Q: What does r2SCAN meta-GGA give for As-doped diamond (Fd-3m) with [As] = 2.8×10²¹ cm⁻³ (1.56 at.% on C sites) (neutral dopants in a periodic supercell, undoped r2SCAN lattice parameters, without SOC) (remark: the same calculation in HSE06 missed its lab check)?
A: The calculated bandgap shift upon doping, measured between the host-like band edges is -0.209 eV.

Q: What does TASK on r2SCAN geometries give for H-doped MgZnO2 (Pmc2₁) with 1.56% of the O sites replaced by H (6.6×10²⁰ cm⁻³) (ordered alloy, periodic array of neutral dopants, site beside 2 Mg and 2 Zn, at the undoped r2SCAN lattice, site symmetry m, no spin-orbit coupling) (remark: the same calculation in HSE06 missed its lab check; another form is close in energy, and other methods may prefer it)?
A: The calculated bandgap shift upon doping, measured between the host-like band edges is 0.048 eV.

Q: What does r2SCAN meta-GGA give for GaSb:C (F-43m, [C] = 1.1×10²¹ cm⁻³, 6.25% of the Sb sublattice) (regular array of uncharged dopant atoms, r2SCAN+rVV10-optimized cell of the undoped host, spin-orbit effects omitted) (remark: the same calculation in HSE06 missed its lab check)?
A: The calculated bandgap shift upon doping, measured between the host-like band edges is -0.451 eV.

Q: What does LAK on r2SCAN geometries give for W_Ge-doped rutile-type GeO2 (P42/mnm) at 6.25% Ge-site occupancy (2.2×10^21 cm^-3) (neutral-dopant supercell, cell held at the pristine r2SCAN lattice, point symmetry mmm at the site, spin-orbit coupling omitted) (remark: the same calculation in HSE06 missed its lab check; another form is close in energy, and other methods may prefer it; other states lie between the host-like edges)?
A: The calculated bandgap shift upon doping, measured between the host-like band edges is 0.293 eV.

Task: estimate the LAK on r2SCAN geometries result for MgZnO2, Pmc2₁ phase, with 6.25% of Mg replaced by Hf (1.3 × 10^21 cm^-3) (ordered alloy, periodic dopants in charge state q = 0, undoped lattice parameters from r2SCAN, w/o SOC) (remark: the same calculation in HSE06 missed its lab check).
Answer: calculated bandgap shift upon doping, measured between the host-like band edges -0.057 eV

Task: estimate the TASK on r2SCAN geometries result for AlP:Ge (F-43m, [Ge] = 1.5×10²¹ cm⁻³, 6.25% of the Al sublattice) (neutral dopants in a periodic supercell, undoped r2SCAN lattice parameters, without SOC) (remark: the same calculation in HSE06 missed its lab check; its carriers are neither clearly free nor bound).
Answer: calculated bandgap shift upon doping, measured between the host-like band edges -0.027 eV

Task: estimate the r2SCAN meta-GGA result for AlN (hexagonal, P63mc) with 6.25% C occupancy on the Al site (3.0×10²¹ cm⁻³) (neutral dopants repeated periodically, r2SCAN lattice constants of the undoped host, site symmetry m (Cs), SOC neglected) (remark: not checked against measurements; other states lie between the host-like edges).
Answer: calculated bandgap shift upon doping, measured between the host-like band edges -0.218 eV

Task: estimate the HSE06 on r2SCAN geometries result for CdTe (F-43m) with Li replacing 3.12% of the Cd atoms (4.5×10²⁰ cm⁻³) (regular array of uncharged dopant atoms, r2SCAN+rVV10-optimized cell of the undoped host, spin-orbit effects omitted) (remark: this method missed its lab check).
Answer: calculated bandgap shift upon doping, measured between the host-like band edges 0.048 eV

Q: What does TASK on r2SCAN geometries give for AlSb (F-43m) with Te on 1.56% of the Sb sites (2.7×10²⁰ cm⁻³) (periodic array of neutral dopants, at the undoped r2SCAN+rVV10 lattice, no spin-orbit coupling) (remark: the same calculation in HSE06 missed its lab check)?
A: The calculated bandgap shift upon doping, measured between the host-like band edges is -0.026 eV.

Q: What does LAK on r2SCAN+rVV10 geometries give for 2H-MoTe2 (P63/mmc) with a substitutional Se_Te density of 5.4×10²⁰ cm⁻³ (2.08% of the Te sublattice) (layered crystal in bulk form, neutral dopant superlattice, r2SCAN+rVV10 cell parameters of the undoped host, SOC excluded) (remark: the same calculation in HSE06 missed its lab check)?
A: The calculated bandgap shift upon doping, measured between the host-like band edges is 0.000 eV.

Q: What does TASK on r2SCAN geometries give for GaN (hexagonal, P63mc) with 2.78% Y occupancy on the Ga site (1.2×10²¹ cm⁻³) (neutral dopants in a periodic supercell, undoped r2SCAN lattice parameters, without SOC) (remark: the same calculation in HSE06 missed its lab check)?
A: The calculated bandgap shift upon doping, measured between the host-like band edges is 0.094 eV.

Q: What does HSE06 on r2SCAN geometries give for Nb_Ge-doped rutile-type GeO2 (P42/mnm) at 6.25% Ge-site occupancy (2.2×10^21 cm^-3) (neutral dopants in a periodic supercell, undoped r2SCAN lattice parameters, without SOC) (remark: not checked against measurements; other states lie between the host-like edges)?
A: The calculated bandgap shift upon doping, measured between the host-like band edges is 0.322 eV and the calculated minimum filled-to-empty band gap E_gap of the doped material across the Brillouin-zone sampling points is 1.384 eV.

Q: What does LAK on r2SCAN geometries give for Be-doped 4H-SiC (P6₃mc, 1.3×10²¹ cm⁻³, 2.78% of Si sites substituted) (periodically repeated neutral dopants, h site coordinated by 4 C, r2SCAN lattice constants of the pristine host, site symmetry 3m, no SOC) (remark: the same calculation in HSE06 missed its lab check; another form is close in energy, and other methods may prefer it)?
A: The calculated bandgap shift upon doping, measured between the host-like band edges is -0.178 eV.

Task: estimate the TASK on r2SCAN geometries result for BP:C (F-43m, [C] = 2.7×10²¹ cm⁻³, 6.25% of the B sublattice) (neutral dopants in a periodic supercell, undoped r2SCAN lattice parameters, without SOC) (remark: the same calculation in HSE06 missed its lab check).
Answer: calculated bandgap shift upon doping, measured between the host-like band edges -0.099 eV

Task: estimate the LAK on r2SCAN geometries result for BP (F-43m) with C replacing 1.56% of the P atoms (6.7×10²⁰ cm⁻³) (neutral dopants in a periodic supercell, undoped r2SCAN lattice parameters, without SOC) (remark: the same calculation in HSE06 missed its lab check).
Answer: calculated bandgap shift upon doping, measured between the host-like band edges -0.018 eV

Task: estimate the r2SCAN on r2SCAN+rVV10 geometries result for 2H-MoTe2 (P63/mmc) with a substitutional Ru_Mo density of 5.4×10²⁰ cm⁻³ (4.17% of the Mo sublattice) (bulk van der Waals crystal, ordered neutral dopants, lattice fixed at undoped-host r2SCAN+rVV10 values, mm2 (C2v) site, without spin-orbit coupling) (remark: not checked against measurements; another form is close in energy, and other methods may prefer it; other states lie between the host-like edges).
Answer: calculated bandgap shift upon doping, measured between the host-like band edges 0.054 eV